DFT results

With TM, we obtain for a neutral silicon monovacancy (next to 2 Ge, 1 Si and 1 Sn) in Sn5Ge3Si4 [No. 1] (24-atom supercell, referenced to the pure elements) (remark: doubtful: it includes the strain energy of another functional's geometry) a defect formation energy of 1.10 eV.